Computed values

Crystal; Symmetry; System; Functional; Volume per atom [Å^3/atom]
Ir3 Pd1 Si4 Sm2; P-4m2, No. 115; -; SevenNet-0 (machine-learned potential); 17
K2Na3Br5; C2/m; -; PET-MAD-S 1.6+D3(BJ) (machine-learned potential); 30
Cu1 In1 Ni2 Sn4; P-3m1, No. 164; -; SevenNet-l3i5 (machine-learned potential); 20
Li1 O6 Sc1 Zr2; R3, No. 146; -; HSE; 12
Co4NiCu3; R-3m; +0.5% biaxial strain in the (10-10) plane; GGA-PBEsol; 11
Cr5Si; P-3m1; -; GGA-PBEsol; 11
C8H26Al2N4; P-1, No. 2; (001) biaxial strain, ε = -1%; r2SCAN+D3(BJ); 8
Li1 Ru1 Si1 V1; F-43m, No. 216; -; HSE; 12
Mn2 Ni3; R-3m, No. 166; (10-10) biaxial strain, ε = -3.6%; MEAM (force field); 11
Cu7 Pd3; C2/m, No. 12; uniaxial strain ε = +2.4% along [001]; MACE-MPA-0 (machine-learned potential); 13
Ti4CoHg3; P4/mmm; -; HSE12; 17
Cd8SeS3Te4; Pm; at 1 GPa; Stillinger-Weber (force field); 29